{"formula": "aqueous cleavage of the Si-N bond of Si(NH2)2F-NHSiH3 (a cluster model of silicon nitride) by NH2OH (by its O)", "case": "associative alternative to the lowest reaction path identified, at 1 M etchant with 3 more explicit waters", "xc": "ωB97M-V/C-PCM//B3LYP-D4", "remark": "this method missed its lab check; ωB97M-V's Si-N barriers are far below those from measured etch rates", "Gibbs free energy barrier at 25 °C (largest rise from the reactants or any preceding minimum) [kJ mol⁻¹]": 67.5}
{"formula": "a-InGaZnO₄", "case": "O atom (bonded to 1 In, 1 Ga and 1 Zn; 3.99 Å from the defect) at interstitial H (charge +1; as a hydroxyl; nearest metals Zn at 2.3 Å, Zn at 2.5 Å, In at 2.5 Å, In at 2.6 Å and In at 2.8 Å)", "xc": "r2SCAN", "remark": "such values missed their lab check; a learned potential made the glass", "¹⁷O quadrupole coupling constant (C_Q) [MHz]": 4.49, "asymmetry parameter of the nuclear quadrupole interaction": 0.85}
{"formula": "amorphous In-Ga-Zn oxide (In:Ga:Zn = 3:1:1)", "case": "O atom (bonded to 4 In; 3.51 Å from the defect) at interstitial H (charge -1; as a hydroxyl; nearest metals In at 2.5 Å, Zn at 2.7 Å, In at 2.7 Å, In at 2.8 Å and In at 3.1 Å)", "xc": "LAK on r2SCAN geometries", "remark": "such values missed their lab check; a learned potential made the glass; it may ionize in a larger cell; metals trap two of the electrons, and in HSE06 such forms are almost never as stable as charge +1; includes a lasting rearrangement of the glass", "¹⁷O quadrupole coupling constant (C_Q) [MHz]": -2.68}
{"formula": "adsorbate-free Mo(110) surface", "case": "ordered monolayer of the carboxylic acid C13H10O2 (R-COOH → RCOO* + ½ H2, R = biphenyl-4-yl), surface density 3.58 molecules per nm², 1 in each cell", "xc": "optB88-vdW on rev-vdW-DF2 geometries", "remark": "not checked against measurements; noisy by about 0.05 eV", "Φ_bare [eV]": 4.85}
{"formula": "polar o-Hf₀.₅Zr₀.₅O₂ with 12.5% of the cations replaced by Yb and 3.12% of the O sites left vacant as compensation", "case": "zero external stress, single Hf₁₄Zr₁₄Yb₄O₆₂ SQS cell, concerted ferroelectric switching via tetragonal geometry", "xc": "r2SCAN+rVV10", "remark": "not checked against measurements; the reversed state isn't stable", "kinetic barrier to reach the tetragonal polymorph [meV per formula unit]": 19.7}
{"formula": "gas-phase ion-pair formation e⁻ + GaBr3(OMe2) → GaBr3⁻ + Me2O⁺ + e⁻", "xc": "PBE0-D3(BJ)//ωB97X-D3(BJ)", "remark": "not checked against measurements", "thermochemical threshold Eth(0 K) [eV]": 8.45}
{"formula": "cubic Y₂O₃", "sg": "#206", "case": "oxygen-site nitrogen", "xc": "r2SCAN", "remark": "the spin is unsure", "unpaired-electron count n_unp at a net charge of +3": 2, "unpaired-electron count n_unp at a net charge of +2": 1, "unpaired-electron count n_unp at a net charge of 0": 1, "unpaired-electron count n_unp at a net charge of -1": 0.0, "N local moment for q = +3 (PAW sphere) [μ_B]": 0.89, "N local moment for q = +2 (PAW sphere) [μ_B]": 0.47}
{"formula": "monoclinic Ga₂O₃", "case": "oxygen self-interstitial, charge -1, spin 1/2, about Ci symmetry, nucleus: Ga with 4 O at 1.81 to 1.86 Å, 6.06 Å from the atom with the most spin, mean of 2 alike", "xc": "r2SCAN on HSE06 geometries", "remark": "this charge is never the stable one", "nuclear quadrupole coupling constant (NQCC) of gallium-69 [MHz]": 16.1, "spin-up minus spin-down electron count in the atom's Voronoi cell [electrons]": 0.001}
{"formula": "the gas-phase reaction SnCl3(OEt) → SnCl2(OEt) + Cl", "xc": "a collision-limit estimate on ωB97M-V//PBE0-D3(BJ)", "remark": "not checked against measurements", "upper limit of log10 k∞ (k∞ in s⁻¹) at 200 °C": -21.8, "upper limit of log10 k∞ (k∞ in s⁻¹) at 300 °C": -15.0, "upper limit of log10 k∞ (k∞ in s⁻¹) at 400 °C": -10.2}
{"formula": "a-In–Ga–Zn–O with cation ratio In:Ga:Zn = 1:2:1", "case": "Ga atom (neighbours O at 1.88, 1.93, 1.96 and 2.02 Å; H at 1.60 Å; nearest metal Ga at 2.80 Å; 1.6 Å from the defect) at an O vacancy holding one H (charge -1; as H on metal; the missing O was bonded to 1 In and 2 Ga; nearest metals In at 1.6 Å, Ga at 1.7 Å, Ga at 2.0 Å, Zn at 3.4 Å and In at 3.8 Å)", "xc": "LAK ΔSCF on r2SCAN geometries", "remark": "not checked against measurements; a learned potential made the glass; metals trap two of the electrons, and in HSE06 such forms are almost never as stable as charge +1; without the cell's charged background, about 0.2 eV higher per unit of positive charge", "ΔEB(Ga 2p) with respect to the pristine-film Ga average [eV]": -0.44}
{"formula": "silicon oxidation by aqueous H₂O₂ in the cluster approximation (Si-Si bond of SiH(SiH₃)F-SiH₃)", "case": "reactants plus 3 explicit H2O, etchant conc. 1 M, multistep oxidative route", "xc": "ωB97M-V/SMD//B3LYP-D4", "remark": "this method missed its lab check; in ωB97M-V/SMD it lies below a neighboring minimum, so is no barrier from that side", "free energy of TS1 (Si–O formation with H transfer) relative to the isolated reactants at 25 °C [kJ mol⁻¹]": 38.3}
{"formula": "RuAl", "sg": "Pm-3m", "case": "free-standing 0.63 nm thick (110) film, 3 atomic layers, with 7.9 Cl atoms/nm² adsorbed in an ordered layer on the top face", "xc": "r2SCAN", "remark": "magnetic here, unlike the bulk, perhaps spuriously", "z(Cl) − z(highest film atom) [Å]": 1.74, "minimum distance between adsorbed Cl and its nearest Al neighbor [Å]": 2.40, "minimum distance between adsorbed Cl and its nearest Ru neighbor [Å]": 2.73, "shortest distance from adsorbed Cl to Cl [Å]": 2.98}
{"formula": "CH₂C(O)CHO* dissociation to CH₂C(O)CO* + H* at the (111) surface of copper", "xc": "r2SCAN+rVV10//rev-vdW-DF2", "remark": "the same calculation in rev-vdW-DF2 missed its lab check", "activation energy from the adsorbed reactant [eV]": 0.89}
{"formula": "α-quartz SiO₂", "sg": "#154", "case": "silicon-site iridium, M_tot = 2 μ_B at q = +1, M_tot = 3 μ_B at q = 0, metastable state at q = +1", "xc": "HSE06", "remark": "such values missed their lab check", "relaxation energy in charge state +1, from the equilibrium geometry of charge state 0 [eV]": 1.18, "S (q = +1, from the q = 0 geometry)": 44, "effective phonon energy ħΩ in charge state +1, along the +1/0 configuration coordinate [meV]": 20, "relaxation energy in charge state 0, from the equilibrium geometry of charge state +1 [eV]": 1.25, "S (q = 0, from the q = +1 geometry)": 41, "effective phonon energy ħΩ in charge state 0, along the +1/0 configuration coordinate [meV]": 24}
{"formula": "rutile TiO2 with 2 La for Ti and 1 O vacancy in 8 formula units", "case": "lowest arrangement found, (001) film at -2% biaxial strain, space group P1", "xc": "r2SCAN+rVV10", "remark": "not checked against measurements; the rutile cell is partly reconstructed", "fractional contribution of oxygen to the valence band edge": 0.96, "Ti-projected weight of the conduction band edge": 0.89, "O-projected weight of the conduction band edge": 0.10}
{"formula": "bare TiN(100)", "case": "C atom (bonded to 2 H, O and C) of intact adsorbed EtOH, coverage 0.86 per nm²", "xc": "r2SCAN ΔSCF on r2SCAN+rVV10 geometries", "remark": "its lab check passed, but had no case like this; the hole is probably overscreened in this small cell", "carbon 1s electron binding energy below the Fermi level after calibration against a single experimental peak [eV]": 287.97}
{"formula": "the reaction CH2CNC* → CH2C* + CN* on Rh(111)", "xc": "harmonic transition-state theory on rev-vdW-DF2", "remark": "this method missed its lab check on barriers", "log10(kf/s⁻¹) at 200 °C": 7.8, "log10(kf/s⁻¹) at 300 °C": 8.8, "log10(kf/s⁻¹) at 400 °C": 9.6, "log10 of the backward rate constant in site⁻¹ s⁻¹ at 300 °C and unit coverages": 3.9}
{"formula": "β-Si₃N₄(0001) functionalized with 6.0 NH₂ and 6.0 NH per square nanometer", "case": "reaction N-H* + SiH2Cl2 → N-SiHCl2* + H2 (first ligand exchange), lateral cell size 1.50 nm²", "xc": "r2SCAN+rVV10", "remark": "not checked against measurements; other bonds change too", "overall reaction energy ΔE (isolated reactants → isolated products) [eV]": -1.04, "E(adsorbed products before desorption) − E(separated reactants) [eV]": -1.10, "energy required to desorb the gaseous product [eV]": 0.06}
{"formula": "the reaction Ru(EtCp)* → Ru* + (EtCp)* on Ru(10-11)", "xc": "optB88-vdW//rev-vdW-DF2", "remark": "this method puts whole depositions too far uphill", "energy of reaction with all species adsorbed separately [eV]": 0.07}
{"formula": "process XeF(g) + e⁻ → Xe(g) + F⁺(g) + 2e⁻", "xc": "PBE0-D3(BJ)//ωB97X-D3(BJ)", "remark": "not checked against measurements", "thermochemical threshold Eth(0 K) [eV]": 17.81}
{"formula": "non-crystalline TiO₂ with 4.1 surface OH groups per square nanometer", "case": "reaction O-H* + HfCp2Me2 → O-Hf(C5H5)2Me* + CH4 (HfCp2Me2 = bis(cyclopentadienyl)dimethylhafnium), in-plane cell area 1.46 nm², pressure of the gas 10 Pa", "xc": "transition-state theory on rev-vdW-DF2//r2SCAN+rVV10", "remark": "this method missed its lab check on sticking probabilities; one patch of a glass that a learned potential made", "Arrhenius activation energy Ea with the adsorbed state as initial state, T = 250 °C [eV]": 0.18, "common logarithm of the forward reaction rate coefficient (per second, from the adsorbed state) at 250 °C": 10.1, "log10 kr (reverse reaction, kr in s⁻¹) at 250 °C": -10.9, "log10 of the reactive sticking coefficient at 250 °C": -0.6}
{"formula": "molecular O₂ interstitial defect in amorphous InZnO (In/Zn = 5/1)", "case": "at a site beside a void where it rests at charge 0 as a triplet O2 molecule, with O bonded to In at 2.65 Å, and O bonded to In at 2.54 Å, Fermi level at the conduction band minimum, against O2 gas", "xc": "HSE06", "remark": "a learned potential made the glass; not checked against measurements, and a related check on crystals missed; without dispersion; one site in one model", "ΔEf (charge 0) [eV]": 1.10, "ΔEf (charge -1) [eV]": 0.35, "ΔEf (charge -2) [eV]": 0.69}
{"formula": "gaseous Al(N(CH3)2)2I", "xc": "ωB97X-D3(BJ)", "molecular dipole moment [D]": 2.30}
{"formula": "4H-SiC (P63mc) doped with 7.6×10²⁰ cm⁻³ P (1.56% of the Si sublattice)", "case": "periodically repeated neutral dopants, k site coordinated by 4 C, r2SCAN lattice constants of the pristine host, site symmetry 3m, no SOC", "xc": "LAK on r2SCAN geometries", "remark": "the same calculation in HSE06 missed its lab check; another form is close in energy, and other methods may prefer it", "Fermi level position with respect to the valence band edge (EF − Ev) [eV]": 3.235, "optical effective mass of electrons m*_opt [m_0]": 0.455, "unscreened free-carrier plasma energy [eV]": 1.51}
{"formula": "amorphous In-Ga-Zn oxide (In:Ga:Zn = 4:2:3)", "case": "O atom (bonded to 2 In and 2 Zn; 3.84 Å from the defect) at interstitial H (charge -1; as a hydroxyl; nearest metals Zn at 2.3 Å, Ga at 2.5 Å, Zn at 2.6 Å, In at 2.8 Å and Zn at 2.9 Å)", "xc": "HSE06 on r2SCAN geometries", "remark": "such values missed their lab check; a learned potential made the glass; it may ionize in a larger cell; metals trap two of the electrons, and in HSE06 such forms are almost never as stable as charge +1; includes a lasting rearrangement of the glass", "¹⁷O quadrupole coupling constant (C_Q) [MHz]": 2.54}
{"formula": "a Ga dangling bond (backed by two As and one O) near the interface of Al2O3 on Ga-terminated GaAs(001)", "case": "0.8 Å into the GaAs from interface 1, the upper cation-terminated (001) face of GaAs against Al2O3, total charge 0, reaction: Ga• + H2O → Ga-OH + H", "xc": "r2SCAN + harmonic transition-state theory", "remark": "one path at one site in one model; the released atom ends up bonded, not free; an end point may not be fully relaxed; the products have a lower arrangement; only H's modes are counted, with one too many at the saddle; no tunnelling; not checked against measurements", "reverse H/D kinetic isotope effect at 125 °C": 0.9, "reverse H/D kinetic isotope effect at 400 °C": 0.9}
{"formula": "Cl-elimination step SiClOCH(CH₂N(CH₃)₂)(CH₃)(ad) → SiOCH(CH₂N(CH₃)₂)(CH₃)(ad) + Cl(ad) on the Ni termination of δ-Ni₂Si(100) (axis convention b < a < c)", "xc": "r2SCAN+rVV10//rev-vdW-DF2", "remark": "the same calculation in rev-vdW-DF2 missed its lab check; the barrier may be far too high, as the path may not begin at the reactant's lowest pose", "activation energy from the adsorbed reactant [eV]": 0.41}
{"formula": "the reaction CH3CCHCCH* → CH2CCHCCH* + H* on Al/Co-terminated CoAl(110)", "xc": "harmonic transition-state theory on r2SCAN+rVV10//rev-vdW-DF2", "remark": "the same calculation in rev-vdW-DF2 missed its lab check on barriers; the slab's lower magnetic state isn't used", "log10(kf/s⁻¹) at 200 °C": 5.7, "log10(kf/s⁻¹) at 300 °C": 6.9, "log10(kf/s⁻¹) at 400 °C": 7.7, "log10 of the backward rate constant in site⁻¹ s⁻¹ at 300 °C and unit coverages": 2.1}
{"formula": "vapor-phase conversion of VOCl₃ and BH₃ into VH(O)Cl₂ and BH₂Cl by exchange of ligands", "xc": "transition-state theory with Eckart tunneling on PBE0-D3(BJ)//ωB97X-D3(BJ)", "remark": "not checked against measurements; overstated, as the saddle lies below the reactants", "common logarithm of the high-pressure limiting rate coefficient in cm³ molecule⁻¹ s⁻¹ at 100 °C": -12.5, "common logarithm of the high-pressure limiting rate coefficient in cm³ molecule⁻¹ s⁻¹ at 200 °C": -11.7, "common logarithm of the high-pressure limiting rate coefficient in cm³ molecule⁻¹ s⁻¹ at 300 °C": -11.6, "common logarithm of the high-pressure limiting rate coefficient in cm³ molecule⁻¹ s⁻¹ at 400 °C": -11.8}
{"formula": "an O vacancy with added H near the interface of amorphous HfO2 on amorphous SiO2", "case": "0.3 Å into the amorphous HfO2 from interface 1", "xc": "HSE06", "remark": "one site in one model; its depth differs with its charge; not checked against measurements", "H binding energy with EF at the conduction band edge of a-HfO₂ (free-atom reference, positive = bound) [eV]": 4.05}
{"formula": "the aqueous cleavage of the B-O bond of [B(OH)3-OH]⁻ by H2O2 (keeping its O-O bond)", "case": "3 further explicit waters, etchant at 1 mol/L, dissociative path", "xc": "r2SCAN-D4/SMD//B3LYP-D4", "remark": "this method missed its lab check", "Gibbs free energy of association of the separated reactants into the reactant complex at 25 °C [kJ mol⁻¹]": -6.8, "Gibbs energy of the first transition state relative to the separated reactants (B-O breaks and H transfer, 25 °C) [kJ/mol]": 31.4, "G_INT − ΣG(isolated reactants) at 25 °C for the bond-broken intermediate with the vacated site unoccupied [kJ mol⁻¹]": -8.6, "ΔG‡(TS2) with respect to the separated reactants for B–O bond formation at 25 °C [kJ mol⁻¹]": 17.5, "ΔGPC relative to isolated reactants (T = 25 °C) [kJ mol⁻¹]": -14.3}
{"formula": "inward hopping of H at the Pt (111) facet", "case": "adsorbed hydrogen at 14.8 atoms per nm² (7 per cell), only the most loosely bound atom below the surface, moving from its most favorable site at most 2.15 Å deep to the most favorable one between 2.15 and 4.3 Å deep", "xc": "rev-vdW-DF2", "remark": "not checked against measurements", "Ea (overall, without ZPE) [eV]": 0.22, "ZPE(TS) − ZPE(IS) [eV]": 0.03, "pre-exp. factor (300 °C) [s⁻¹]": 7.5e+12}